First-principles data

HISS run on (010)-oriented InTlF3 surface (space group C2/m), 8.7 Å film finished: calculated band gap E_g = 3.61 eV